r2SCAN meta-GGA predicts that TiRh$_{11}$ (P$\bar{3}$m1, No. 164) has a magnetic moment of 0.0 μB per atom.

r2SCAN meta-GGA gives neutral V$_{\mathrm{O}}$ in Ca$_{3}$WO$_{6}$ (R$\bar{3}$, No. 148) a change of the net moment by a vacancy of 0.00 μB.

r2SCAN meta-GGA gives the (310) Lu$_{2}$ZnSe$_{4}$ surface (Fd$\bar{3}$m, No. 227) a surface energy of 0.7 J/m².

r2SCAN+rVV10 gives Cd$_{2}$Be$_{2}$TeSe$_{3}$ (C2, No. 5) a formation energy of -0.7 eV per atom.

the study of a defect (r2SCAN, against HSE06's band edges, with one trapped carrier's self-interaction removed) predicts that Be$_{\mathrm{Al}}$ in In$_{2}$Al$_{2}$TeS$_{5}$ (P3$_{1}$, No. 144) has a defect's formation energy in mid-gap, under the growth that favours it of 0.70 eV.

DFT (PBEsol) gives PaZrBi (I4/mmm, No. 139) a magnetic moment of 0.0 μB per atom.

r2SCAN+rVV10 predicts that NaPtGa$_{2}$ (Cmcm, No. 63) has a formation energy of -0.5 eV per atom.

r2SCAN+U+rVV10 gives Mn(AsF$_{6}$)$_{2}$ (P2$_{1}$, No. 4) (remark: the magnetic order is undecided) a largest atomic moment of 4.29 μB, a magnetisation of 0.32 T and a lead of parallel spins over the best other order of -1 meV per magnetic atom.

HSE06 hybrid DFT predicts that Ga2V4O9 (P-3c1) has a calculated band gap of 2.4 eV.

RPBE gives Ir2ZnB2 (1 0 3) (I4/mmm, #139) an adsorption energy of C by RPBE of 3.23 eV.

evGW0 predicts that calcite-type GaBO$_{3}$ has a calculated band gap of 7.6 eV.

r2SCAN meta-GGA gives ThAu$_{2}$InAl (P4/nmm, No. 129) a bulk modulus of 117 GPa.